First-principles data

At the HSE06 hybrid DFT level, the Mg_Si defect in β-silicon nitride (charge 0, spin 1, about Cs symmetry, nucleus: N with 3 Si at 1.74 to 1.77 Å, 2.84 Å from the atom with the most spin, mean of 2 alike) shows a PAW-sphere p spin population of the atom of 0.065 electrons.
At the HSE06 (relaxed in HSE06) level, interstitial O in amorphous In-Ga-Zn oxide (In:Ga:Zn = 1:1:2) (mean over sites) (remark: a learned potential made the glass; not checked against measurements, and a related check on crystals missed) shows an acceptor level (−1/0) below E_c of 0.65 eV, a double acceptor level (−2/−1) below E_c of 1.41 eV, a transition level (−2/0) above E_v of 1.48 eV, an acceptor level (−1/0) above E_v of 1.89 eV and a double acceptor level (−2/−1) above E_v of 1.14 eV.
At the PBEsol ΔSCF on r2SCAN+rVV10 geometries level, a Ru atom (in C8H10O2Ru; bonded to 6 C, and to O and 2 Mo of the surface) of reacted tricarbonyl(2,3-dimethylbutadiene)ruthenium (split into C8H10O2Ru (on Mo and O) and CO (on Mo)) on Mo(110)-(2×1) with 0.5 ML of O in threefold hollow sites (surface coverage 0.89 nm⁻²) (remark: not checked against measurements; other products may be lower; less sure for a transition metal in a compound) shows a core-level Ru 3d5/2 binding-energy shift (relative to Ru bonded to 7 C in gaseous Ru(dmbd)(CO)3, after adding the adsorbate-free surface's work function) of -1.52 eV.
At the PBEsol ΔSCF on r2SCAN+rVV10 geometries level, a Cl atom (in Cl3Hf; bonded to Hf, and to Hf of the surface; accepting an H bond from O) of the adsorbed product of the step O-H* + HfCl4 → O-HfCl3* + HCl on hydroxylated m-HfO2(001) slab with 7.6 bridge-bonded OH per nm² of surface (surface coverage 0.95 nm⁻²) (remark: not checked against measurements; the product may have lower forms) shows a Cl 2p3/2 core-level shift with respect to Hf-bound Cl in gaseous HfCl4 of -1.97 eV.
According to r2SCAN+rVV10, Pca2₁ ZrO2 with 6.25% Dy on cation sites, compensated by vacancies on 1.56% of O sites (stress-free, one Zr30Dy2O63 SQS, monodomain, 1 = long axis, 3 = polarization direction with fluorite as the nonpolar reference) has a clamped-ion piezoelectric constant e33 of 0.61 C/m², an e33^int of -2.16 C/m² and a C33 at fixed internal atomic coordinates of 415 GPa.
According to HSE06 ΔSCF on r2SCAN geometries, an O atom (neighbours Ga at 1.92 Å (which has 4 O), Ga at 2.12 Å (5 O), In at 2.16 Å (5 O), In at 2.22 Å (5 O); 3.6 Å from the defect) at interstitial H (charge -1; as H on metal; nearest metals Zn at 1.7 Å, In at 1.9 Å, Zn at 2.6 Å, Zn at 3.4 Å and Ga at 3.4 Å) in amorphous InGaZnO4 (a-InGaZnO4) (remark: not checked against measurements; a learned potential made the glass; usually not the lowest form at this charge; without the cell's charged background, about 0.2 eV higher per unit of positive charge) has a ΔBE(O 1s) relative to the O mean in the defect-free film of 0.77 eV.
According to r2SCAN meta-GGA, Sn solute atom in the Σ7 (321)/[-111] symmetric tilt GB in face-centred cubic Au (area per solute atom of 0.95 nm²) (remark: not checked against measurements) has an E_seg^FS (substitutional site in bulk Au → as-cleaved surface site, negative = bound) of -0.89 eV.
According to HSE06 hybrid DFT, interstitial Cl in a non-crystalline In-Ga-Zn mixed oxide (In:Ga:Zn = 5:1:6 by moles of metal) (site average, E_F at the conduction-band edge, referenced to ½Cl2) (remark: a learned potential made the glass; not checked against measurements) has a defect formation energy E^f[X^q] for q = -1 of -0.44 eV.
At the PBE0-D3(BJ)//ωB97X-D3(BJ) level, the gas-phase dissociative ionization e⁻ + Mo(C4H6)(CO)4 → Mo(C4H6)(CO)3 + CO⁺ + 2 e⁻ (ligand: butadiene) (remark: not checked against measurements) shows a minimum energy thermochemically required for the reaction at 0 K of 15.41 eV.
At the r2SCAN meta-GGA level, tetragonal Pd5ZnP (space group P4/mmm) shows a unit cell dimension a of 3.892 angstrom and a lattice parameter c of 6.804 angstrom.
At the transition-state theory on r2SCAN+rVV10 level, one CH4 molecule in non-crystalline SiO2 (at the migration bottleneck of one glass model, inside a ring with 8 Si and 8 O members, centred 2.02 Å from the nearest atom before gas insertion, tightest contact 2.14 Å from guest H to host O) (remark: not checked against measurements; a learned potential made the glass; uncertain by an order of magnitude or more; a real film may be far more permeable) shows a decimal logarithm of the permeability P (mol m⁻¹ s⁻¹ Pa⁻¹) of that simulation cell in the dilute-gas limit at 25 °C of -41.3, a decimal logarithm of the permeability P (mol m⁻¹ s⁻¹ Pa⁻¹) of that simulation cell in the dilute-gas limit at 200 °C of -31.6, a decimal logarithm of the permeability P (mol m⁻¹ s⁻¹ Pa⁻¹) of that simulation cell in the dilute-gas limit at 400 °C of -26.6 and a decimal logarithm of the permeability P (mol m⁻¹ s⁻¹ Pa⁻¹) of that simulation cell in the dilute-gas limit at 900 °C of -21.4.
According to r2SCAN meta-GGA, a Si dangling bond (backed by two Si and one O) with added F near the interface of HfO2 on Si(001) (0.5 Å into the Si from interface 1, the upper (001) face of Si against HfO2) (remark: one site in one model; the site was built around H, so may be tight; a lower structure may be missing; not checked against measurements) has a reaction energy ΔE for passivation with a reservoir of F2 molecules (Fermi level in the middle of the silicon band gap, negative when exothermic) of -5.39 eV and a passivation energy with HF, releasing 1/2 H2 (negative if exothermic, Fermi level at Si midgap) of -2.58 eV.
According to r2SCAN on r2SCAN+rVV10 geometries, an S atom (bonded to H and C, and to Ni of the surface) of intact adsorbed MeSH on NiSi(010) (clean surface, Pnma indexing, b = shortest axis) (surface coverage 0.89 nm⁻²) (remark: the thin slab distorts; the surface is metastable, as it has a lower form; at best metastable, as a reacted form is lower) has a S Bader charge (ground state) of 0.07 e, a q_Bader(S) with the core hole (hole charge included) of -0.09 e and a Bader electron gain ΔN of the adsorbate in response to core ionization (overestimates the transferred charge) of 0.57.
According to PBE0-D3(BJ)//ωB97X-D3(BJ), the electron-impact fragmentation of VCl3(SH) gas into the cation VCl2(SH)⁺ and the atomic anion Cl⁻ (remark: not checked against measurements; the double hybrid and the other functionals disagree) has a minimum energy thermochemically required for the reaction at 0 K of 8.59 eV.
At the ωB97X-D3(BJ) level, gaseous Fe(CO)(NO)2⁻ (doublet, anion of: carbonyldinitrosyliron) shows a Hirshfeld charge on Fe of -0.03 e, a Hirshfeld charge of the carbonyl ligand of -0.25 e, a Hirshfeld charge on each nitrosyl ligand of -0.36 e, a Hirshfeld spin population on the Fe atom of -2.01, a Hirshfeld ρ_s(CO ligand) of 0.34 and a Hirshfeld spin population on each nitrosyl ligand of 1.33.
According to B2GP-PLYP-D3(BJ)//ωB97X-D3(BJ), gaseous BiMe2 (name: dimethylbismuth) has an IE_ad of 7.14 eV.